{"compound": "MgSiF6", "space_group": "Pn-3", "method": "G₀W₀@r2SCAN", "calculated smallest vertical QP gap minus fundamental QP gap (G₀W₀ without e–h interaction) [eV]": 0.00}
{"compound": "BaPdO2", "space_group": "R-3", "method": "G₀W₀@r2SCAN", "calculated smallest vertical QP gap minus fundamental QP gap (G₀W₀ without e–h interaction) [eV]": 0.11}
{"compound": "BeB2O4", "space_group": "R-3", "method": "G₀W₀@r2SCAN", "calculated smallest vertical QP gap minus fundamental QP gap (G₀W₀ without e–h interaction) [eV]": 0.00}